Calculated properties

We ran HSE06 on a rhombohedral ordered Ga0.5Al0.5N(11-20) slab (space group R3m) (4.7 Å thick film) and found that its electron affinity is 3.42 eV.
We ran PBE+D3(BJ) on a neutral Se vacancy defect (Vac_Se) in 1T-titanium diselenide (space group P-3m1) (supercell of 27 atoms) and found that its density of states within about 0.4 eV of the Fermi level is 0.404 states/eV per atom.